Relaxed structures from a DFT study of interstitial Cr in GaAlSb2 (P-4m2)

They can include metastable forms and reference structures, such as a clean host or a free molecule. Learned potentials proposed many of the starting structures, and made any amorphous part.

A periodic cell (Al12CrGa12Sb24, charge +4, atomic moments summing to 2.2 μB), relaxed in r2SCAN+rVV10:
49
Lattice="-4.3383 -8.6766 -6.1288 4.3383 -8.6766 6.1288 -8.6766 4.3383 6.1288" pbc="T T T"
Cr -4.39 -8.68 -3.133
Al -6.534 -6.479 -3.073
Sb -2.192 -13.026 -1.532
Sb -6.557 -8.664 -1.452
Sb -2.135 -8.676 -1.467
Sb -6.498 -4.333 -1.515
Sb -2.212 -4.333 -1.529
Ga -8.663 -4.338 -0.012
Ga -4.349 -4.332 0.01
Ga -4.319 -8.689 0.072
Sb 0.002 -15.091 1.472
Sb -4.343 -10.875 1.538
Sb -8.661 -6.48 1.537
Sb -4.343 -6.49 1.53
Sb 0.004 -2.261 1.467
Sb -8.666 -2.185 1.52
Sb -4.339 -2.149 1.511
Sb -0.012 -10.835 1.566
Sb -0.008 -6.518 1.556
Al -6.51 -10.848 3.069
Al -2.186 -10.838 3.079
Al -10.832 -6.529 3.054
Al -6.497 -6.526 3.07
Al -2.183 -6.521 3.069
Al -10.82 -2.165 3.052
Al -6.5 -2.181 3.052
Al -2.197 -2.185 3.059
Sb -6.496 -13.009 4.62
Sb -6.464 -8.685 4.615
Sb -2.184 -8.673 4.621
Sb 2.156 -8.676 4.617
Sb -6.471 -4.34 4.586
Sb -2.156 -4.336 4.604
Sb -6.495 0.013 4.562
Ga -8.669 -8.528 6.016
Ga -8.679 -0.152 6.013
Ga -0.012 -8.674 6.115
Ga -4.32 -4.353 6.115
Ga -0.001 -4.35 6.124
Ga -4.321 -8.681 6.156
Ga -8.548 -4.345 6.168
Ga -4.455 -0.004 6.214
Sb -4.332 -6.498 7.648
Sb -0.006 -6.511 7.644
Sb -4.319 -2.198 7.652
Al -6.48 -6.507 9.181
Al -2.174 -6.484 9.177
Al -6.483 -2.182 9.181
Ga -4.337 -4.346 12.216

A periodic cell (Al12CrGa12Sb24, charge +4, atomic moments summing to 3.3 μB), relaxed in r2SCAN+rVV10 with forces of up to 0.14 eV/Å left:
49
Lattice="-4.3383 -8.6766 -6.1288 4.3383 -8.6766 6.1288 -8.6766 4.3383 6.1288" pbc="T T T"
Cr -4.389 -8.677 -3.142
Al -6.518 -6.494 -3.063
Sb -2.195 -13.024 -1.534
Sb -2.144 -8.683 -1.463
Sb -6.494 -4.339 -1.504
Sb -2.216 -4.333 -1.53
Sb -6.543 -8.673 -1.432
Ga -8.664 -4.327 -0.017
Ga -4.346 -4.332 0.009
Ga -4.336 -8.691 0.056
Sb 0.002 -15.093 1.476
Sb -8.658 -6.479 1.538
Sb -4.333 -6.499 1.537
Sb 0.01 -2.254 1.461
Sb -8.676 -2.179 1.536
Sb -4.328 -2.15 1.529
Sb -4.335 -10.877 1.551
Sb -0.009 -10.84 1.569
Sb -0.007 -6.531 1.56
Al -10.844 -6.518 3.038
Al -6.501 -2.178 3.044
Al -6.51 -10.853 3.059
Al -2.182 -10.838 3.076
Al -6.496 -6.529 3.06
Al -2.182 -6.516 3.068
Al -10.841 -2.171 3.051
Al -2.177 -2.171 3.059
Sb -6.495 -13.009 4.632
Sb -6.466 -8.695 4.618
Sb -2.171 -8.676 4.631
Sb 2.163 -8.675 4.624
Sb -6.48 -4.347 4.587
Sb -2.145 -4.337 4.609
Sb -6.511 0.017 4.571
Ga -8.675 -8.531 6.014
Ga -8.697 -0.151 6.018
Ga -4.32 -8.679 6.14
Ga -0.004 -8.669 6.114
Ga -4.322 -4.354 6.092
Ga 0 -4.346 6.125
Ga -8.574 -4.349 6.152
Ga -4.463 0.003 6.195
Sb -4.328 -6.502 7.649
Sb -4.318 -2.202 7.648
Sb 0.01 -6.515 7.666
Al -6.482 -6.494 9.176
Al -2.173 -6.473 9.172
Al -6.485 -2.182 9.171
Ga -4.341 -4.331 12.219

A periodic cell (Al12CrGa12Sb24, charge +2, atomic moments summing to 3.3 μB), relaxed in r2SCAN+rVV10 with forces of up to 0.12 eV/Å left:
49
Lattice="-4.3383 -8.6766 -6.1288 4.3383 -8.6766 6.1288 -8.6766 4.3383 6.1288" pbc="T T T"
Al -6.496 -6.579 -3.081
Al -2.158 -10.944 -2.954
Al -2.134 -6.455 -2.968
Sb -6.432 -4.368 -1.589
Sb -2.149 -13.108 -1.457
Sb -6.528 -8.689 -1.493
Sb -2.168 -8.698 -1.504
Sb -2.142 -4.289 -1.468
Ga -8.609 -4.382 -0.139
Ga -4.359 -8.702 0.009
Ga -4.329 -4.367 0.021
Sb 0.06 -15.226 1.534
Sb -4.33 -10.875 1.503
Sb 0.01 -10.872 1.52
Sb -8.731 -6.521 1.504
Sb -4.356 -6.535 1.517
Sb -0.016 -6.53 1.532
Cr -10.86 -4.355 1.483
Sb -8.707 -2.214 1.479
Sb -4.34 -2.194 1.518
Sb 0.035 -2.147 1.546
Al -6.511 -10.84 3.008
Al -2.17 -10.847 3.038
Al -6.532 -6.487 3.044
Al -6.521 -2.228 3.05
Al -2.191 -6.529 3.063
Al -2.179 -2.157 3.081
Sb -6.512 -13.037 4.516
Sb -6.519 -8.685 4.539
Sb -2.175 -8.704 4.595
Sb 2.108 -8.7 4.568
Sb -6.5 -4.361 4.611
Sb -2.149 -4.355 4.577
Sb -6.534 -0.034 4.558
Ga -8.613 -8.694 6.123
Ga -4.37 -8.688 6.067
Ga -0.03 -8.705 6.138
Ga -8.653 -4.355 6.129
Ga -4.311 -4.358 6.099
Ga -0.016 -4.36 6.13
Ga -8.627 -0.019 6.146
Ga -4.395 -0.039 6.096
Sb -4.325 -6.538 7.613
Sb 0.019 -6.531 7.633
Sb -4.351 -2.196 7.629
Al -2.161 -6.561 9.145
Al -6.481 -6.529 9.157
Al -6.508 -2.184 9.168
Ga -4.397 -4.354 12.136

A periodic cell (Al12CrGa12Sb24, atomic moments summing to 3.5 μB), relaxed in r2SCAN+rVV10:
49
Lattice="-4.3383 -8.6766 -6.1288 4.3383 -8.6766 6.1288 -8.6766 4.3383 6.1288" pbc="T T T"
Al -6.513 -6.512 -3.051
Al -2.181 -10.935 -3.005
Al -2.172 -6.413 -3.016
Sb -2.135 -8.667 -1.581
Sb -2.175 -13.063 -1.473
Sb -6.505 -8.667 -1.516
Sb -6.478 -4.331 -1.535
Sb -2.184 -4.295 -1.471
Ga -8.664 -4.334 -0.086
Ga -4.303 -8.687 -0.022
Ga 0.014 -4.338 0.018
Ga -4.35 -4.343 0.058
Sb -0.005 -15.151 1.543
Sb -4.326 -10.839 1.515
Sb 0.011 -10.838 1.519
Sb -8.698 -6.513 1.524
Sb -4.338 -6.529 1.527
Sb 0.004 -6.506 1.531
Cr -10.874 -4.341 1.478
Sb -8.694 -2.162 1.528
Sb -4.348 -2.164 1.538
Sb -0.025 -2.213 1.581
Al -6.503 -10.808 3.016
Al -2.161 -10.838 3.055
Al -6.51 -6.494 3.063
Al -2.166 -6.499 3.068
Al -6.518 -2.18 3.08
Al -2.193 -2.168 3.106
Sb -6.503 -13.005 4.465
Sb -6.518 -8.673 4.579
Sb -2.149 -8.678 4.588
Sb 2.187 -8.686 4.598
Sb -6.487 -4.342 4.61
Sb -2.173 -4.342 4.614
Sb -6.519 -0.001 4.59
Ga -8.655 -8.668 6.139
Ga -4.34 -8.691 6.09
Ga 0.017 -8.689 6.128
Ga -8.653 -4.326 6.128
Ga -4.351 0 6.115
Ga -4.328 -4.355 6.151
Ga -0.022 -4.351 6.161
Sb -4.35 -6.542 7.634
Sb -4.347 -2.166 7.636
Sb 0.007 -6.532 7.654
Al -6.496 -6.512 9.187
Al -2.176 -6.542 9.157
Al -6.497 -2.174 9.194
Ga -4.323 -4.359 12.224

A periodic cell (Al12CrGa12Sb24, charge -2, atomic moments summing to 3.1 μB), relaxed in r2SCAN+rVV10 with forces of up to 0.21 eV/Å left:
49
Lattice="-4.3383 -8.6766 -6.1288 4.3383 -8.6766 6.1288 -8.6766 4.3383 6.1288" pbc="T T T"
Al -2.192 -10.857 -2.985
Al -6.542 -6.37 -2.995
Sb -2.239 -4.589 -1.714
Sb -2.18 -13.053 -1.504
Sb -2.153 -8.658 -1.493
Sb -6.479 -8.589 -1.526
Sb -6.588 -4.251 -1.401
Ga -0.173 -4.377 -0.08
Ga -4.27 -4.227 -0.065
Ga -4.345 -12.966 0.034
Ga -0.017 -12.903 0.022
Ga -8.648 -8.68 0.014
Ga -4.304 -8.568 0.016
Ga 0.001 -8.647 0.052
Ga -8.751 -4.091 0.186
Cr -10.836 -5.496 0.612
Sb -4.318 -10.749 1.508
Sb 0.02 -6.471 1.521
Sb -4.322 -6.387 1.526
Sb -0.07 -2.299 1.528
Sb -4.343 -2.103 1.54
Sb -0.026 -14.966 1.63
Sb 0.014 -10.789 1.577
Sb -8.617 -6.602 1.592
Sb -8.68 -1.864 1.654
Al -10.833 -3.413 2.107
Al -6.504 -10.63 2.998
Al -2.178 -10.81 3.111
Al 2.172 -6.551 3.097
Al -6.462 -6.361 3.103
Al -2.145 -6.438 3.063
Al -2.179 -2.073 3.084
Al -6.487 -1.992 3.123
Al 2.172 -10.924 3.174
Sb -6.444 -12.814 4.384
Sb 2.257 -8.705 4.649
Sb -2.124 -8.602 4.606
Sb -6.501 -8.539 4.625
Sb -2.164 -4.266 4.612
Sb -6.511 -4.202 4.627
Sb -6.528 0.171 4.693
Ga 0.067 -8.62 6.141
Ga -4.302 -8.543 6.117
Ga -8.586 -12.812 6.232
Ga -4.327 -4.296 6.151
Sb -4.352 -2.148 7.647
Sb -0.004 -6.463 7.676
Sb -4.374 -6.429 7.666
Al -2.189 -6.406 9.182

A periodic cell (Al12CrGa12Sb24, charge -4, atomic moments summing to 3.3 μB), relaxed in r2SCAN+rVV10 with forces of up to 0.19 eV/Å left:
49
Lattice="-4.3383 -8.6766 -6.1288 4.3383 -8.6766 6.1288 -8.6766 4.3383 6.1288" pbc="T T T"
Al -6.485 -6.511 -3.038
Sb -2.159 -13.096 -1.555
Sb -2.079 -4.407 -1.62
Sb -6.45 -8.706 -1.512
Sb -6.368 -4.321 -1.537
Sb -2.12 -8.82 -1.416
Ga -8.647 -8.671 -0.016
Ga -4.172 -4.46 0.029
Ga -8.533 -4.369 0
Ga -4.293 -8.656 0.107
Ga 0.051 -8.63 0.116
Ga -12.955 -4.32 0.054
Sb -4.259 -10.943 1.494
Sb -8.651 -6.534 1.52
Sb -8.666 -2.194 1.473
Sb -4.287 -2.194 1.461
Sb 0.026 -2.187 1.5
Sb 0.055 -15.242 1.646
Sb 0.001 -10.805 1.584
Sb -4.5 -6.516 1.65
Sb -0.015 -6.462 1.579
Al -6.449 -10.824 2.986
Al -6.491 -2.199 3
Al -2.152 -2.19 3.041
Al -2.229 -6.65 3.074
Al -10.829 -6.591 3.068
Al -10.755 -2.382 3.119
Al -2.132 -10.726 3.166
Al -7.209 -6.735 3.756
Sb -5.426 -8.664 4.148
Sb -2.136 -4.397 4.528
Sb -6.416 -13.001 4.62
Sb 2.282 -8.73 4.595
Sb -6.509 -4.312 4.627
Sb -6.472 -0.011 4.56
Sb -2.279 -8.667 4.832
Ga -8.458 -7.985 5.523
Cr -7.292 -10.263 5.551
Ga 0.06 -8.695 6.02
Ga 0.034 -4.407 6.079
Ga -4.285 -4.304 6.075
Ga -8.645 -0.016 6.122
Ga -5.865 -8.628 6.973
Sb -4.253 -6.466 7.548
Sb 0.047 -6.563 7.646
Sb -4.317 -2.158 7.615
Al -6.407 -6.546 9.104
Al -2.154 -6.488 9.16
Al -6.476 -2.225 9.19

A periodic cell (Al12CrGa12Sb24, charge -3, atomic moments summing to 2.4 μB), relaxed in r2SCAN+rVV10 with forces of up to 0.21 eV/Å left:
49
Lattice="-4.3383 -8.6766 -6.1288 4.3383 -8.6766 6.1288 -8.6766 4.3383 6.1288" pbc="T T T"
Al -2.207 -10.685 -3.071
Al -6.549 -6.342 -2.973
Sb -2.282 -4.598 -1.745
Sb -2.169 -12.935 -1.563
Sb -6.443 -8.592 -1.543
Sb -2.155 -8.604 -1.416
Sb -6.62 -4.232 -1.352
Ga -0.198 -4.378 -0.137
Ga -4.275 -4.224 -0.051
Ga -4.312 -12.953 0.012
Ga -0.032 -12.89 0.015
Ga -8.616 -8.681 -0.009
Ga -4.313 -8.559 0.073
Ga 0.003 -8.606 0.103
Ga -8.789 -4.08 0.256
Cr -10.845 -5.452 0.626
Sb -4.333 -10.763 1.538
Sb 0.03 -6.419 1.541
Sb -0.091 -2.307 1.457
Sb 0.02 -10.78 1.579
Sb -8.609 -6.604 1.557
Sb -4.343 -6.372 1.568
Sb -4.328 -2.1 1.552
Sb -0.035 -14.933 1.656
Sb -8.702 -1.843 1.722
Al -10.857 -3.483 2.117
Al -6.521 -10.743 3.046
Al -2.173 -10.822 3.117
Al 2.183 -6.491 3.112
Al -6.502 -6.391 3.121
Al -2.144 -6.425 3.076
Al -2.136 -2.082 3.067
Al -6.478 -2.011 3.126
Al 2.18 -10.919 3.168
Sb -6.422 -12.972 4.359
Sb 2.298 -8.682 4.63
Sb -6.512 -8.599 4.615
Sb -2.109 -8.609 4.602
Sb -2.167 -4.255 4.628
Sb -6.53 -4.219 4.638
Sb -6.51 0.147 4.675
Ga -4.31 -8.601 6.093
Ga 0.107 -8.638 6.115
Ga -4.345 -4.304 6.159
Ga -8.563 -12.801 6.273
Sb -4.389 -6.475 7.623
Sb 0.033 -6.472 7.631
Sb -4.348 -2.15 7.644
Al -2.177 -6.485 9.089

A periodic cell (Al12CrGa12Sb24, charge -1, atomic moments summing to 3.1 μB), relaxed in r2SCAN+rVV10:
49
Lattice="-4.3383 -8.6766 -6.1288 4.3383 -8.6766 6.1288 -8.6766 4.3383 6.1288" pbc="T T T"
Al -2.175 -10.947 -3.021
Al -6.513 -6.51 -3.05
Al -2.165 -6.412 -3.044
Sb -2.125 -8.671 -1.612
Sb -2.163 -13.057 -1.465
Sb -6.502 -8.671 -1.514
Sb -6.487 -4.334 -1.522
Sb -2.168 -4.314 -1.463
Ga -8.67 -4.319 -0.059
Ga -4.286 -8.687 -0.035
Ga -12.993 -4.351 -0.003
Ga -4.344 -13.02 0.05
Ga -4.339 -4.344 0.06
Cr -10.835 -4.358 1.413
Sb -0.004 -15.142 1.534
Sb -4.335 -10.821 1.52
Sb 0.005 -10.821 1.525
Sb -8.713 -6.546 1.506
Sb -4.347 -6.538 1.525
Sb 0 -6.519 1.532
Sb -4.355 -2.161 1.542
Sb -8.696 -2.116 1.521
Sb -0.018 -2.207 1.571
Al -6.519 -10.814 3.02
Al -2.169 -10.839 3.066
Al -6.534 -6.505 3.052
Al -2.171 -6.502 3.069
Al 2.174 -6.516 3.08
Al -6.534 -2.167 3.08
Al -2.187 -2.17 3.1
Sb -6.52 -13.009 4.457
Sb -6.515 -8.675 4.578
Sb -2.149 -8.675 4.597
Sb 2.198 -8.694 4.612
Sb -6.491 -4.343 4.593
Sb -2.164 -4.342 4.618
Sb -6.514 0.003 4.593
Ga -4.343 -8.677 6.092
Ga 0.021 -8.688 6.134
Ga -8.656 -4.325 6.125
Ga -4.351 -0.015 6.118
Ga -8.641 -8.65 6.161
Ga -4.33 -4.354 6.152
Ga -8.645 -0.005 6.171
Sb -4.36 -6.536 7.625
Sb -4.36 -2.174 7.63
Sb -0.004 -6.537 7.658
Al -6.498 -6.524 9.2
Al -2.191 -6.541 9.16

A periodic cell (Al12CrGa12Sb24, charge -1, atomic moments summing to 3.8 μB), relaxed in r2SCAN+rVV10:
49
Lattice="-4.3383 -8.6766 -6.1288 4.3383 -8.6766 6.1288 -8.6766 4.3383 6.1288" pbc="T T T"
Al -6.501 -6.519 -3.057
Al -2.193 -10.923 -3.015
Al -2.192 -6.438 -3.026
Sb -2.127 -8.671 -1.579
Sb -6.46 -4.328 -1.561
Sb -2.195 -13.068 -1.483
Sb -6.474 -8.671 -1.515
Sb -2.197 -4.298 -1.481
Ga -8.635 -4.323 -0.074
Ga -8.666 -8.669 -0.013
Ga -4.262 -8.683 0.009
Ga 0.001 -4.34 0.009
Ga -4.356 -4.331 0.053
Sb -0.012 -15.159 1.523
Sb -4.341 -10.855 1.524
Sb 0.012 -10.844 1.497
Sb -8.706 -6.5 1.523
Sb -4.352 -6.507 1.533
Sb 0.001 -6.493 1.527
Cr -10.853 -4.364 1.47
Sb -8.707 -2.16 1.529
Sb -4.356 -2.162 1.543
Sb -0.041 -2.234 1.574
Al -6.513 -10.817 3.027
Al -2.151 -10.836 3.036
Al 2.163 -10.852 3.061
Al -6.523 -6.49 3.068
Al -2.168 -6.49 3.062
Al 2.171 -6.519 3.07
Al -6.531 -2.173 3.075
Al -2.196 -2.174 3.108
Sb -6.484 -13.005 4.488
Sb -6.511 -8.672 4.584
Sb -2.125 -8.675 4.568
Sb 2.2 -8.691 4.587
Sb -6.489 -4.335 4.608
Sb -2.184 -4.345 4.63
Sb -6.519 0.002 4.591
Ga -8.67 -8.676 6.125
Ga -4.307 -8.689 6.094
Ga 0.04 -8.682 6.132
Ga -8.649 -4.324 6.137
Ga -8.65 4.306 6.113
Ga -4.343 -4.35 6.165
Ga -0.03 -4.361 6.172
Sb -4.362 -6.535 7.637
Sb -4.355 -2.165 7.638
Sb -0.002 -6.527 7.669
Al -2.187 -6.531 9.164

A periodic cell (Al12CrGa12Sb24, charge +1, atomic moments summing to 3.9 μB), relaxed in r2SCAN+rVV10 with forces of up to 0.15 eV/Å left:
49
Lattice="-4.3383 -8.6766 -6.1288 4.3383 -8.6766 6.1288 -8.6766 4.3383 6.1288" pbc="T T T"
Al -6.513 -6.554 -3.075
Al -2.152 -10.939 -3.007
Al -2.154 -6.455 -3.01
Sb -6.45 -4.359 -1.578
Sb -2.163 -13.084 -1.485
Sb -6.513 -8.694 -1.523
Sb -2.16 -8.697 -1.543
Sb -2.155 -4.309 -1.489
Ga -8.598 -4.374 -0.08
Ga -4.344 -8.704 -0.012
Ga -4.334 -4.362 0.019
Sb 0.015 -15.202 1.521
Sb -4.335 -10.87 1.506
Sb 0.003 -10.859 1.511
Sb -8.682 -6.547 1.499
Sb -4.337 -6.539 1.509
Sb -0.005 -6.534 1.521
Cr -10.864 -4.357 1.469
Sb -8.684 -2.191 1.492
Sb -4.335 -2.192 1.519
Sb 0.012 -2.181 1.525
Al -6.51 -10.854 3.037
Al -2.17 -10.846 3.044
Al -6.507 -6.519 3.048
Al -2.175 -6.528 3.06
Al -6.513 -2.21 3.056
Al -2.172 -2.174 3.073
Sb -6.512 -13.038 4.567
Sb -6.513 -8.694 4.568
Sb -2.169 -8.696 4.593
Sb 2.115 -8.697 4.56
Sb -6.5 -4.366 4.588
Sb -2.163 -4.357 4.58
Sb -6.518 -0.033 4.574
Ga -8.643 -8.687 6.127
Ga -4.353 -8.691 6.09
Ga -0.02 -8.701 6.139
Ga 4.257 -8.691 6.058
Ga -8.652 -4.354 6.117
Ga -4.329 -4.367 6.104
Ga -0.02 -4.359 6.129
Ga -8.644 -0.028 6.141
Ga -4.361 -0.043 6.101
Sb -4.334 -6.535 7.623
Sb -0.001 -6.527 7.642
Sb -4.338 -2.203 7.626
Al -6.496 -6.532 9.164
Al -2.176 -6.548 9.174
Al -6.501 -2.183 9.167

A periodic cell (Al12CrGa12Sb24, charge +3, atomic moments summing to 2.8 μB), relaxed in r2SCAN+rVV10 with forces of up to 0.18 eV/Å left:
49
Lattice="-4.3383 -8.6766 -6.1288 4.3383 -8.6766 6.1288 -8.6766 4.3383 6.1288" pbc="T T T"
Cr -4.399 -8.677 -3.171
Al -6.521 -6.496 -3.062
Sb -2.195 -13.023 -1.539
Sb -2.167 -8.687 -1.47
Sb -6.492 -4.345 -1.512
Sb -2.214 -4.336 -1.537
Sb -6.525 -8.673 -1.436
Ga -8.665 -4.328 -0.01
Ga -4.345 -4.338 0.017
Ga -4.337 -8.69 0.092
Sb 0.007 -15.096 1.475
Sb -8.652 -6.481 1.528
Sb -4.329 -6.493 1.543
Sb 0.014 -2.251 1.461
Sb -8.672 -2.179 1.526
Sb -4.325 -2.152 1.518
Sb -4.334 -10.883 1.552
Sb -0.008 -10.84 1.564
Sb -0.007 -6.531 1.557
Al -10.837 -6.52 3.042
Al -6.499 -2.18 3.049
Al -6.512 -10.849 3.071
Al -2.181 -10.84 3.088
Al -6.496 -6.523 3.073
Al -2.18 -6.511 3.085
Al -10.834 -2.175 3.055
Al -2.179 -2.173 3.066
Sb -6.496 -13.012 4.622
Sb -6.464 -8.693 4.61
Sb -2.173 -8.677 4.621
Sb 2.157 -8.674 4.611
Sb -6.485 -4.342 4.585
Sb -2.147 -4.332 4.607
Sb -6.508 0.018 4.56
Ga -8.674 -8.528 6.014
Ga -8.694 -0.154 6.019
Ga -0.011 -8.672 6.124
Ga -4.328 -4.352 6.108
Ga -8.59 -4.349 6.149
Ga -0.001 -4.342 6.138
Ga -4.322 -8.675 6.151
Ga -4.457 0.002 6.193
Sb -4.327 -6.503 7.642
Sb -4.313 -2.196 7.639
Sb 0.009 -6.517 7.652
Al -6.48 -6.497 9.183
Al -2.173 -6.475 9.175
Al -6.48 -2.176 9.176
Ga -4.345 -4.331 12.212

A periodic cell (Al12CrGa12Sb24, charge +3, atomic moments summing to 3.8 μB), relaxed in r2SCAN+rVV10:
49
Lattice="-4.3383 -8.6766 -6.1288 4.3383 -8.6766 6.1288 -8.6766 4.3383 6.1288" pbc="T T T"
Cr -4.392 -8.674 -3.156
Al -2.186 -10.839 -3.086
Al -6.491 -6.502 -3.072
Sb -2.204 -13.011 -1.537
Sb -2.142 -8.679 -1.453
Sb -6.494 -4.347 -1.502
Sb -2.21 -4.349 -1.542
Sb -6.555 -8.671 -1.426
Ga -8.667 -4.335 -0.019
Ga -4.337 -4.33 0.004
Ga -4.335 -8.685 0.058
Sb -0.002 -15.073 1.452
Sb -8.68 -6.482 1.543
Sb -4.331 -6.49 1.542
Sb -0.001 -2.277 1.453
Sb -8.681 -2.183 1.531
Sb -4.32 -2.161 1.538
Sb -4.332 -10.871 1.555
Sb -0.005 -10.845 1.559
Sb -0.005 -6.515 1.564
Al -10.858 -2.184 3.036
Al -6.499 -2.183 3.037
Al -6.506 -10.856 3.06
Al -2.173 -10.849 3.079
Al -6.5 -6.513 3.051
Al -2.178 -6.503 3.078
Al -2.151 -2.166 3.058
Sb -6.506 -13.012 4.632
Sb -6.466 -8.681 4.599
Sb -2.165 -8.676 4.628
Sb 2.16 -8.683 4.625
Sb -6.486 -4.343 4.597
Sb -2.152 -4.328 4.625
Sb -6.503 0.003 4.564
Ga -8.672 -8.542 5.999
Ga -8.687 -0.14 6.005
Ga -4.323 -8.682 6.134
Ga -0.001 -8.676 6.125
Ga -4.325 -4.349 6.106
Ga 0.005 -4.347 6.135
Ga -8.589 -4.339 6.161
Ga -4.444 0.002 6.189
Sb -4.327 -6.507 7.653
Sb 0.015 -6.515 7.671
Sb -4.33 -2.196 7.663
Al -6.483 -6.504 9.178
Al -2.165 -6.479 9.174
Al -6.488 -2.18 9.187
Ga -4.342 -4.337 12.232

A periodic cell (Al12CrGa12Sb24, charge +2, atomic moments summing to 3.3 μB), relaxed in r2SCAN+rVV10 with forces of up to 0.18 eV/Å left:
49
Lattice="-4.3383 -8.6766 -6.1288 4.3383 -8.6766 6.1288 -8.6766 4.3383 6.1288" pbc="T T T"
Al -2.223 -10.853 -3.066
Al -6.589 -6.542 -3.096
Al -2.24 -6.519 -3.044
Sb -6.554 -8.704 -1.552
Sb -2.206 -13.026 -1.548
Sb -2.204 -8.694 -1.541
Sb -6.568 -4.35 -1.547
Sb -2.22 -4.348 -1.533
Ga -0.05 -13.067 -0.018
Ga -4.384 -8.682 -0.049
Ga -0.032 -8.663 -0.043
Ga -0.057 -4.357 -0.007
Ga -4.383 -4.326 -0.011
Ga -8.713 -4.419 0.115
Sb 0.05 -10.855 1.442
Sb -0.057 -15.191 1.539
Sb -4.38 -10.874 1.464
Sb -4.391 -6.525 1.46
Sb -0.053 -6.529 1.505
Sb -4.364 -2.19 1.516
Sb -0.021 -2.184 1.494
Sb -8.705 -6.595 1.562
Sb -8.713 -2.18 1.588
Al -6.633 -10.861 2.934
Al -2.112 -10.883 2.924
Al -6.501 -6.525 3.044
Al -2.24 -6.532 3.005
Al -2.184 -2.19 3.033
Al 2.154 -10.866 3.066
Al 2.1 -6.513 3.054
Al -6.505 -2.163 3.07
Cr -4.356 -10.918 4.548
Sb -6.53 -12.999 4.605
Sb -6.528 -8.722 4.592
Sb -2.215 -8.726 4.569
Sb 2.141 -8.686 4.571
Sb -6.545 -4.358 4.569
Sb -2.202 -4.373 4.56
Sb -6.564 0.004 4.6
Ga -0.019 -8.738 6.102
Ga 4.28 -8.667 6.14
Ga -4.371 -4.357 6.063
Ga -0.044 -4.39 6.083
Ga -4.381 -0.017 6.084
Ga -4.361 -8.634 6.208
Sb -0.046 -6.547 7.596
Sb -4.45 -2.195 7.584
Sb -4.351 -6.463 7.664
Al -2.161 -6.517 9.177

A periodic cell (Al12CrGa12Sb24, charge +2, atomic moments summing to 3.3 μB), relaxed in r2SCAN+rVV10 with forces of up to 0.22 eV/Å left:
49
Lattice="-4.3383 -8.6766 -6.1288 4.3383 -8.6766 6.1288 -8.6766 4.3383 6.1288" pbc="T T T"
Al -6.465 -6.539 -3.229
Al -2.252 -10.849 -3.062
Al -2.202 -6.515 -3.072
Sb -6.571 -8.687 -1.557
Sb -2.218 -8.678 -1.551
Sb -6.573 -4.38 -1.566
Sb -2.204 -4.337 -1.561
Sb -2.215 -13.018 -1.55
Cr -8.617 -6.568 -1.534
Ga -0.041 -12.987 -0.053
Ga -4.378 -8.655 -0.034
Ga -0.064 -8.676 -0.015
Ga -4.372 -4.39 -0.04
Ga -0.057 -4.32 0.004
Ga -8.742 -4.274 0.054
Sb 0.037 -15.187 1.425
Sb -0.063 -10.853 1.496
Sb -4.405 -10.85 1.45
Sb -4.373 -6.522 1.501
Sb -0.039 -6.509 1.49
Sb -4.399 -2.203 1.463
Sb -0.064 -2.164 1.52
Sb -8.708 -2.116 1.529
Sb -8.729 -6.507 1.561
Al -2.254 -10.863 2.992
Al -6.524 -10.834 3.029
Al 2.099 -10.848 3.036
Al -6.521 -6.488 3.049
Al -2.199 -6.527 3.028
Al -6.518 -2.176 3.04
Al -2.256 -2.201 3.016
Al 2.099 -6.505 3.058
Sb -6.555 -13.03 4.565
Sb -6.555 -8.674 4.56
Sb -2.21 -8.71 4.561
Sb 2.114 -8.684 4.567
Sb -2.22 -4.359 4.567
Sb -6.573 -4.331 4.59
Sb -6.547 0.023 4.582
Ga -4.38 -8.68 6.062
Ga -0.05 -8.721 6.085
Ga 4.271 -8.719 6.087
Ga -4.387 -4.347 6.071
Ga -0.051 -4.333 6.078
Ga -4.396 -0.08 6.22
Sb -4.433 -6.516 7.585
Sb -0.046 -6.526 7.58
Sb -4.39 -2.241 7.675
Al -2.27 -6.51 9.076

A periodic cell (Al12CrGa12Sb24, charge +1, atomic moments summing to 3.9 μB), relaxed in r2SCAN+rVV10 with forces of up to 0.20 eV/Å left:
49
Lattice="-4.3383 -8.6766 -6.1288 4.3383 -8.6766 6.1288 -8.6766 4.3383 6.1288" pbc="T T T"
Al -2.249 -10.841 -3.118
Al -6.569 -6.47 -3.074
Al -2.193 -6.483 -3.084
Sb -2.223 -8.659 -1.55
Sb -6.563 -8.647 -1.557
Sb -2.209 -4.315 -1.556
Sb -2.237 -12.997 -1.535
Sb -6.557 -4.306 -1.545
Ga -0.062 -13.057 0.037
Ga -4.405 -8.674 -0.03
Ga -8.724 -4.302 -0.019
Ga -4.379 -4.285 -0.042
Ga -0.039 -4.289 -0.043
Ga -0.06 -8.537 0.052
Sb -4.315 -6.476 1.444
Sb -0.045 -15.197 1.532
Sb -4.399 -10.816 1.507
Sb -0.052 -10.81 1.548
Sb -8.711 -6.485 1.497
Sb -0.034 -6.41 1.542
Sb -8.722 -2.143 1.494
Sb -4.383 -2.139 1.495
Sb -0.068 -2.134 1.484
Al -6.571 -10.825 3.039
Al -6.458 -6.476 2.96
Al -6.556 -2.121 3.025
Al -2.225 -2.139 3.046
Al -2.248 -10.812 3.062
Al 2.149 -10.82 3.052
Al -2.215 -6.477 3.072
Al 2.152 -6.496 3.058
Sb -6.551 -12.983 4.583
Sb 2.113 -8.658 4.589
Sb -6.543 -8.645 4.57
Sb -2.221 -8.646 4.591
Sb -6.531 -4.294 4.57
Sb -2.222 -4.301 4.583
Sb -6.546 0.033 4.576
Cr -8.545 -6.416 4.725
Ga -4.382 -8.646 6.124
Ga -0.053 -8.642 6.118
Ga 4.293 -8.649 6.088
Ga -4.374 -4.329 6.129
Ga -0.072 -4.308 6.132
Ga -4.385 0.011 6.108
Sb -4.375 -6.487 7.636
Sb -0.045 -6.479 7.632
Sb -4.386 -2.15 7.622
Al -2.207 -6.472 9.178
